First-principles data

TPSS predicts that Fr2ScAgCl6 in Fm-3m has an E_form of -1.8 eV per atom. HSE12s gives As1 La1 Sb1 Y1(112̄0) in R3m (thickness t = 6.5 Å) a valence band maximum below the vacuum level of 3.8 eV. PET-OMat-S (machine-learned potential) gives Fe1 Ni7 Pd4 in P2/m a shear modulus (VRH average) of 69.85 GPa, a Young's modulus (Voigt–Reuss–Hill average) of 181.5 GPa, an ω_max(Γ) of the simulation cell of 261.4 cm^-1, an energy relative to the composition-weighted average of Fe₅Ni₇ and Pd₅Ni₇ in their Cmmm forms of -22.52 meV per atom, a ν (Hill average) of 0.300 and an aggregate compressional wave velocity VP of 4.968 km/s. MS-B86bl predicts that a (100) film of BaAgSb (about 7 Å thick (on the ordered crystal's own axes), with Au for the outermost Ag) has a theoretical energy gap of 0.0 eV. r2SCAN+rVV10 predicts that a neutral Co vacancy (V_Co) in Br1 Co1 Te1 in Cm (36-atom supercell) has an average displacement of first-nearest-neighbor atoms away from the defect site of 0.106 Å and a maximum atomic displacement in the host lattice of 0.151 Å. r2SCAN predicts that Ba1 Ge2 Ni1 Sn1 in I4mm has a density of states within about 0.4 eV of the Fermi energy of 0.384 states/eV per atom. WC predicts that Cr1 H6 K2 Na1 in Fm3̄m has a maximum atom-resolved spin moment of 2.891 μB. EAM (force field) predicts that Ag5 Pt3(110) in P4/mmm (thickness t = 4.0 Å) has a surface energy per unit area of 1.5 J/m2. SCAN+rVV10 predicts that Pd1 Sr3 in Cmcm has a density of states within about 0.4 eV of the Fermi energy of 0.677 states/eV per atom. LDA gives In1 V2(110) in I4/mmm (thickness t = 6.7 Å) a density of states within about 0.2 eV of the Fermi energy of 1.325 states/eV per atom. PBEsol predicts that neutral S on the P site (S_P) in a sheet of Al1 P1 S1 Si1 (48-atom supercell) (remark: doubtful) has a work function Φ of 4.4 eV. HSE06 predicts that Mo1 Si2 Ti2 in P4/mbm has a density of states within about 0.4 eV of the Fermi energy of 0.325 states/eV per atom.